Simulation summary

Formula & Method & Remark & Result \\
\hline
junction between YScO$_3$ and CaTiO$_3$, (001) orientation, at the in-plane lattice constant of SrTiO$_3$ & a dielectric-dependent hybrid with spin–orbit coupling & this method failed a lab check: barrier for electrons & ΔE$_c$ (second layer relative to the first layer) -2.86 eV \\
junction between InGaP (In fraction 0.5) and In$_{0.25}$Al$_{0.625}$Ga$_{0.125}$P, (001) orientation, at the in-plane lattice constant of GaAs & HSE06 with spin–orbit coupling & - & ΔE$_c$ (second layer relative to the first layer) -0.182 eV; ΔE$_v$ (first layer relative to the second layer) 0.262 eV; computed bandgap of the first layer 1.94 eV; computed bandgap of the second layer 2.02 eV \\
junction between SiGe (Ge fraction 0.59375) and Ge, (001) orientation, at the in-plane lattice constant of Ge & HSE06 with spin–orbit coupling & - & ΔE$_c$ (second layer relative to the first layer) 0.243 eV; ΔE$_v$ (first layer relative to the second layer) -0.238 eV; computed bandgap of the first layer 0.710 eV; computed bandgap of the second layer 0.716 eV \\
junction between AlGaSb (Al fraction 0.4375) and AlGaSb (Al fraction 0.0625), (001) orientation, at the in-plane lattice constant of GaSb & HSE06 with spin–orbit coupling & - & ΔE$_c$ (second layer relative to the first layer) -0.318 eV; ΔE$_v$ (first layer relative to the second layer) -0.161 eV; computed bandgap of the first layer 1.12 eV; computed bandgap of the second layer 0.640 eV \\